DFT results

## monoclinic ZrO2 (P21/c), interstitial C, net spin 1 μB at charge -3 and 0 μB at charge -4, in a metastable form at charge -4
HSE06 results
remark: one charge is never the lowest (negative U); the same atoms are lower as another defect; the host also self-traps holes; such energies were too low in their lab check
vertical emission energy for radiative hole capture at charge state -4: 2.75 eV

## hexagonal VSi₂ (P6₂22), random distribution of silicon vacancies, 9% of Si sites or 5.8 defects per 100 total sites, initial magnetic moments parallel, no phonons, isotropic average
r²SCAN + Kubo-Greenwood on PBEsol geometries results
remark: the host has few or slow carriers, so it may be off severalfold; some moments ended antiparallel, which may not be the lowest order; this functional tends to overestimate metals' moments
residual electrical resistivity of the up-spin subband alone (initial moments taken as spin up): 360 μΩ-cm
spin-down residual resistivity (spin antiparallel to the initial moments): 350 μΩ-cm

## Ta2AlC (P63/mmc), Cl trapped at a vacancy of Al, Cl next to 3 Ta, including the vacancy's formation, Cl taken from HCl with release of H2, removed Al referred to the pure element
r²SCAN+rVV10 on rescaled r²SCAN geometries results
remark: not checked against measurements
dissolution energy neglecting zero-point vibrations: 3.50 eV
E_sol incl. r2SCAN ZPE: 3.51 eV

## reaction RuCp2* → Ru(Cp)* + (Cp)* on Al-terminated RuAl(100) precovered with 16.1 H per nm², supercell area of 1.61 nm²
rev-vdW-DF2 results
remark: this method missed its lab check on clean surfaces' barriers; any barrier to entering the layer is left out; the saddle is mainly another motion than the bond's breaking
transition-state energy relative to the gas-phase reactant: -0.28 eV

## SiCl₄ adsorbed on Si-terminated tetragonal MoSi₂(112) precovered with 1.8 C₆H₆ per nm², supercell area of 1.65 nm²
RPBE//rev-vdW-DF2 results
remark: the same calculation in rev-vdW-DF2 missed its lab check on clean surfaces
chemisorption or physisorption energy (negative if bound): 0.28 eV

## aminated monoclinic HfO2(001), with 3.8 bridging NH2 and 3.8 bridging OH per nm², then modified (added HCl: 5.7 per nm²), recoil ejection of NH4 from the surface, outward-normal kick to the whole NH₄, not covalently bound, N 0.54 Å below the topmost atom, 1.06 nm² surface cell at 0 K
r²SCAN molecular dynamics results
remark: not checked against measurements; it's an ion on the surface but leaves neutral, so this includes moving an electron; may be off, as the trajectory didn't conserve energy well; the threshold for a recoil of one of its atoms alone could be quite different
recoil ejection threshold for N leaving as NH₃(ClH): 1.09 eV

## the reaction CCHCH2O* → CCHCHO* + H* on Pt(111)
rev-vdW-DF2 results
dTS(C-H), breaking bond: 1.38 Å
absolute value of the transition-state imaginary frequency, frozen slab: 982 cm⁻¹
Bader charge on the adsorbate in the transition state (net): -0.40 e
ZPE(TS) − ZPE(reactant state): -0.16 eV

## reaction SiH3CH3* → CH3* + SiH3* on Si-terminated tetragonal WSi2(112) precovered with 4.8 CH3 per nm², supercell area of 1.24 nm²
RPBE//rev-vdW-DF2 results
remark: the surface itself rearranges; the layer rearranges into a higher form than its reference, and a lower one may exist; DFT didn't follow the whole path; further bonds break past the saddle; the reactant is unbound in this method, so this means little
energy barrier for the surface reaction from the adsorbed initial state: 2.79 eV